Simulation summary

crystal; symmetry; case; theory; remark; result
Nb2 Ta1; Cmmm; (010) slab, 13.9 Å slab; DFT (PBEsol); -; work function 4.71 eV
Ba5 Ga1; P4/mmm; (110) slab, 11.7 Å slab; GAM; doubtful: it includes the strain energy of another functional's geometry; surface energy 0.36 J/m2
C3 Hf8 N2; C2/m; B incorporated on the C sublattice (site 2 of 2), 1 in every 6 substituted; rev-vdW-DF2; doubtful: it includes the strain energy of another functional's geometry; substitution energy 1.08 eV
MgCuPI; Pmm2; neutral P vacancy, 32-atom cell; DFT-LDA; -; density of states within about 0.4 eV of the Fermi level 0.246 states/eV per atom